DFT results

InGaSeTe, sheet by HSE06@PBE (remark: doubtful) → ionization energy 5.2 eV
zinc-blende CdTe (F-43m), (110) surface, 7.0 Å film by hybrid DFT (HSE06) → ionization energy 5.8 eV; vs measured: ionisation energy = 5.79 eV (single crystal, (110) face, 1x1 surface)
InAl2AsBi2 (Cm), (010) surface, 4.5 Å thick film by DFT-PBE → ionization energy 4.8 eV
wurtzite ZnSe, (11-20) surface, 11.9 Å thick film by DFT-PBE → ionization energy 5.7 eV; vs measured: ZnSe (phase not stated): ionisation energy = 6.82 eV (photothreshold)
ordered MoS1.5Se0.5, 2D sheet by r²SCAN+SOC → ionization energy 5.9 eV
Bi2O2Te (I4/mmm), (101) surface, 7.6 Å thick film by DFT (r2SCAN) → ionization energy 4.3 eV
Sn3S2Se4 (C2/m), sheet, 2 layers by PBE+D3(BJ) → ionization energy 5.9 eV
LiInSe2 (Pna21), (010) surface, 17.1 Å film by r²SCAN+rVV10 → ionization energy 6.3 eV
Ge2CrMoTe6, sheet by MS2 → ionization energy 5.2 eV
ordered In0.5Ga0.5Se (P63mc), 2D sheet, 1-layer-thick film by r²SCAN+D4 (remark: doubtful) → ionization energy 6.3 eV
M'-YTaO4 (P2/c), (010) surface, 10.8 Å film by DFT (LDA) → ionization energy 7.8 eV
Mg4ZnO5 (C2/m), (100) surface, 17.2 Å film by DFT-PBEsol → ionization energy 4.3 eV
ordered Cd0.5Zn0.5S, (11-20)-oriented film, ≈8-Å-thick layer, indices in the ordered crystal's lattice basis by HSE06@PBE → ionization energy 6.9 eV
polar orthorhombic HfO2 (Pca21), (100) surface, 7.8 Å thick film by AM05 → ionization energy 7.0 eV
ZnSiO3 (C2/m), (100) surface, 5.9 Å film by AM05 → ionization energy 7.2 eV
In3Al2GaP3As3 (Cm), (010) surface, 12.3 Å thick film by MS2 → ionization energy 5.4 eV
cubic GaN, (110) surface, 4.8 Å thick film by HSE06@PBE → ionization energy 6.4 eV; vs measured: GaN (P63mc): ionisation energy = 7.5 eV (p-type; sum of electron affinity and band gap)
SnO2 (P3221), (0001) surface, 6.4 Å film by DFT-PBEsol → ionization energy 8.0 eV; vs measured: SnO2 (P42/mnm): ionisation energy = 7.9 eV (valence band maximum relative to vacuum)
ordered KCl0.5Br0.5 (R-3m), (10-10) surface, 5.1 Å thick film by HSE06@PBE → ionization energy 6.3 eV
β-Si3N4, (0001) surface, 4.4 Å thick film by DFT (LDA) → ionization energy 6.0 eV
InGaAs2, (100) film, about 12 Å thick ({11-20} on the underlying hexagonal axes) by PBEsol+D3(BJ) → ionization energy 5.0 eV
KScSTe (R3m), (11-20) surface, 6.1 Å film by DFT-PBE → ionization energy 4.3 eV
InAlPAs (R3m), (11-20) surface, 8.1 Å film by hybrid DFT (HSE06) → ionization energy 5.8 eV
SnO (Pmn21), 2D sheet, 3 ML by rVV10 → ionization energy 5.1 eV; vs measured: SnO (P4/nmm): ionisation energy = 4.65 eV (film, p-type, measured in air, photoelectron spectroscopy in air)
InGaAlAs3 (P3m1), (11-20) surface, 8.3 Å thick film by PBEsol+D3 → ionization energy 5.1 eV
chalcopyrite CuInS2 (I-42d), (110) surface, 9.9 Å film by hybrid DFT (HSE06) → ionization energy 5.8 eV; vs measured: CuInS2 (I-42d): ionisation energy = 5.05 eV
ordered Ga0.2Al0.8As (Imm2), (100) surface, 4.0 Å thick film by DFT (LDA) → ionization energy 5.7 eV
BiSb3Te6 (Cm), 2D sheet, 2 ML by PBE+D3 → ionization energy 4.7 eV
ordered Sn0.75Ge0.25SSe, 2D sheet by RPBE+D3 (remark: doubtful) → ionization energy 5.9 eV
ordered Mg0.5Cd0.5S (P3m1), (11-20) surface, 10.2 Å thick film by DFT-PBEsol → ionization energy 6.3 eV
α-V2O5 (Pmmn), (010) surface, 17.5 Å film by DFT-PBEsol → ionization energy 6.7 eV
ordered Sn0.5Ge0.5Sb2Te4 (P2/m), 2D sheet, 2 ML by rev-vdW-DF2 → ionization energy 4.8 eV